## rhombohedral Ba$_{2}$AuO$_{2}$I (space group R-3m, #166)
LAK results
remark: doubtful: it includes the strain energy of another functional's geometry
E$_{f}$: -2.23 eV per atom

## orthorhombic La$_{3}$Rh$_{2}$CdGa$_{2}$ (space group Amm2, #38)
PBEsol results
E$_{f}$: -0.61 eV per atom

## triclinic V$_{2}$Pt$_{2}$S$_{6}$TeSe (space group P1, #1), FM
rVV10 results
E$_{f}$: -0.59 eV per atom

## trigonal YLuLa$_{2}$O$_{6}$ (space group P-3m1, #164)
SCAN results
E$_{f}$: -3.58 eV per atom

## cubic In$_{2}$Bi (space group Fm-3m, #225)
vdW-DF-cx results
E$_{f}$: 0.12 eV per atom

## monoclinic Co$_{2}$PdCu$_{2}$ (space group C2/m, #12)
PET-OMat-S (machine-learned potential) results
E$_{f}$: 0.07 eV per atom

## trigonal PbSi$_{4}$C (space group P3m1, #156)
r2SCAN results
remark: doubtful: it includes the strain energy of another functional's geometry
E$_{f}$: 0.29 eV per atom

## rhombohedral Cd$_{2}$In$_{2}$O$_{5}$ (space group R3m, #160)
r2SCAN results
E$_{f}$: -1.51 eV per atom

## rhombohedral Cs$_{5}$AgAs$_{2}$ (space group R-3m, #166)
WC results
E$_{f}$: -0.50 eV per atom

## Au4In3Sb (space group I4/mmm)
r2SCAN results
E$_{f}$: -0.18 eV per atom

## 1T-PdS$_{2}$
SevenNet-l3i5 (machine-learned potential) results
remark: doubtful: it includes the strain energy of another functional's geometry
E$_{f}$: -0.16 eV per atom
experimental value: PdS2 (Pbca): formation enthalpy -19.4 kcal/mol (298 K)

## tetragonal Cu$_{2}$SnP$_{2}$ (space group I-42d, #122)
PBEsol results
E$_{f}$: 0.05 eV per atom

## monoclinic C$_{2}$H$_{4}$Sb$_{4}$ (space group P2$_{1}$/c, #14)
r2SCAN+rVV10 results
remark: doubtful: it includes the strain energy of another functional's geometry
E$_{f}$: 0.70 eV per atom

## tetragonal In$_{3}$PAs$_{2}$ (space group I-4m2, #119)
PBEsol results
E$_{f}$: -0.19 eV per atom

## Ti2ZnN (space group Cmcm)
PBEsol results
E$_{f}$: -1.20 eV per atom

## Sn3S3Se2Te (space group P3m1)
r2SCAN+rVV10 results
remark: doubtful: it includes the strain energy of another functional's geometry
E$_{f}$: -0.43 eV per atom

## tetragonal Sc$_{3}$Ni$_{2}$Cd (space group P4/mmm, #123)
PBEsol results
E$_{f}$: -0.44 eV per atom

## tetragonal TiTaRu$_{2}$Ga$_{4}$ (space group P4mm, #99)
PET-OMat-S (machine-learned potential) results
E$_{f}$: -0.29 eV per atom

## HgMn6S7 (space group I-4m2)
MS1 results
remark: doubtful: it includes the strain energy of another functional's geometry
E$_{f}$: -0.75 eV per atom

## trigonal TlZnSbBr$_{6}$ (space group P312, #149)
PBEsol results
E$_{f}$: -0.85 eV per atom

## cubic Pb$_{3}$CdS$_{4}$ (space group P-43m, #215)
PBEsol results
E$_{f}$: -0.34 eV per atom

## monoclinic Sn$_{3}$Ge$_{5}$S$_{8}$ (space group Cm, #8), ordered, space group Cm, 25% unlike pairs
r2SCAN results
remark: doubtful: it includes the strain energy of another functional's geometry
E$_{f}$: -0.23 eV per atom

## trigonal KInMo$_{2}$O$_{8}$ (space group P-3m1, #164)
LDA results
remark: doubtful: it includes the strain energy of another functional's geometry
E$_{f}$: -2.18 eV per atom

## tetragonal Fe$_{3}$CoPt$_{4}$ (space group P4/mmm, #123)
r2SCAN results
remark: doubtful: it includes the strain energy of another functional's geometry
E$_{f}$: -0.28 eV per atom